Computed values

Calculations on C$_{10}$H$_6$N$_2$Se$_2$ (P$\bar{1}$) with r²SCAN+D3(BJ) yield a bulk modulus of 12 GPa.